Computed values

r2SCAN predicts that LaMg8Al4 [I4/mmm] has a size of the Al NMR quadrupolar coupling CQ of 2.55 MHz and an Al NQR frequency ν_NQR (highest line) of 0.739 MHz.
r²SCAN+U predicts that CaLaPuO6 [P-31c] has a size of the La NMR quadrupolar coupling CQ of 22.3 MHz, a La NQR frequency ν_NQR (highest line) of 4.78 MHz, a principal EFG component Vzz at the O site of 5.10 ×10²¹ V/m², a η of the EFG at O of 0.07, a size of the O NMR quadrupolar coupling CQ of 3.16 MHz and an O NQR frequency ν_NQR (highest line) of 0.947 MHz.
r2SCAN gives Ba2Mg2GeSi [P-6m2] a size of the Ge NMR quadrupolar coupling CQ of 2.93 MHz, a Ge NQR frequency ν_NQR (highest line) of 0.488 MHz, a principal EFG component Vzz at the Si site of 0.147 ×10²¹ V/m² and a η of the EFG at Si of 0.00.
r2SCAN predicts that TiAlSi [Cmcm] has a size of the Al NMR quadrupolar coupling CQ of 2.75 MHz, an Al NQR frequency ν_NQR (highest line) of 0.822 MHz, a principal EFG component Vzz at the Si site of 4.02 ×10²¹ V/m² and a η of the EFG at Si of 0.72.